Task: estimate the harmonic phonons in HSE06 (as a correction to r2SCAN's, with PBEsol+U's Born charges) result for GaRuO4 [#14].
Answer: rms vibrational amplitude of gallium along a single axis at 298 K with the HSE06 hybrid functional 0.065 Å and mean vibration frequency ⟨ω⟩ of gallium atoms at the HSE06 level 211 cm^-1